Calculated properties

When a nearest-neighbor H$_\text{i}$–Mo$_\text{W}$ pair in tungstenite (tungsten disulfide) [P6$_{3}$/mmc] (2H polytype, at the measured lattice, charge +1, atom: Mo with 6 S at 2.40 Å, part of the defect) is calculated with r2SCAN ΔSCF (remark: such values missed their lab check, which had only other elements), the Mo 3d BE shift referenced to the molybdenum-on-tungsten defect with charge 0 is 0.43 eV, the Mo 3d initial-state CLS vs. Mo_W (q = 0) is 0.43 eV and the final-state contribution to the Mo 3d core-level shift relative to Mo on the W site in charge state 0 is 0.00 eV.

When a nearest-neighbor Cl$_\text{S}$–C$_\text{S}$ pair in molybdenite (molybdenum disulphide) [P6$_{3}$/mmc] (2H polytype, at the measured lattice, charge +1, atom: Mo with 1 C at 2.01 Å, 4 S at 2.40 to 2.41 Å and 1 Cl at 2.52 Å, 2.0 Å from the defect) is calculated with r2SCAN ΔSCF (remark: such values missed their lab check, which had only other elements), the change in molybdenum 3d binding energy from its perfect-crystal value is 0.37 eV, the initial-state contribution to the Mo 3d core-level shift relative to the perfect crystal is 0.38 eV and the final-state relaxation contribution to the Mo 3d BE shift from the perfect-lattice value is -0.01 eV.